{"formula": "rhombohedral CsICl2", "sg": "R-3m, #166", "xc": "r2SCAN+rVV10", "density [g cm⁻³]": 4.00, "energy relative to competing phases [meV/atom]": -52, "atomisation energy per atom [eV atom⁻¹]": 2.60, "lab value": "density = 3.86 g/cm³"}